Computed values

N on O's site in a stack of amorphous HfO2 between TiN(001) electrodes, 2.4 Å from the electrode's outer plane at interface 1, at a site bonded to 2 Hf + 1 Ti, 8.6×10¹³ per cm²
functional: LAK
remark: one site in one model; includes another atom's leaving its site; includes a wider rearrangement of the stack; not checked against measurements
E_form (E_F = electrode Fermi level, μ referenced to molecular N2 and O2): 1.85 eV